Crystal; System; Functional; Remark; Result
non-crystalline InGaZnO4 formed by cooling at 270 kelvin per picosecond; "O atom (bonded to 3 In; 2.24 Å from the defect) at an O vacancy holding one H (charge -1; as H on metal; the missing O was bonded to 2 In and 1 Ga; nearest metals Zn at 1.7 Å, In at 2.0 Å, In at 2.5 Å, Zn at 3.0 Å and Ga at 3.5 Å)"; DFT-r2SCAN; "such values missed their lab check; a learned potential made the glass; it may ionize in a larger cell; metals trap two of the electrons, and in HSE06 such forms are almost never as stable as charge +1"; "¹⁷O QCC (C_Q) 5.59 MHz; ηQ 0.25"
amorphous In-Ga-Zn oxide (In:Ga:Zn = 3:1:2); "O atom (bonded to 2 In and 2 Zn; 3.76 Å from the defect) at interstitial H (charge +1; as a hydroxyl; nearest metals In at 2.6 Å, In at 2.7 Å, Ga at 2.9 Å, In at 3.0 Å and Ga at 3.1 Å)"; LAK on r2SCAN geometries; "such values missed their lab check; a learned potential made the glass"; ¹⁷O QCC (C_Q) -1.13 MHz